Computed values

When N solute at the Σ5 (310)[001] STGB in bcc Mo (with 1.27 solute atoms per square nanometre) is calculated with RPBE (remark: the same calculation in r2SCAN missed its lab check), the solute segregation energy from its most stable site in bulk Mo to the most favourable segregation site (negative for exothermic segregation) is -1.70 eV.